We ran r²SCAN+U on CaZnFeAs2O10 (space group P-1) and found that its formation energy is -1.7 eV per atom.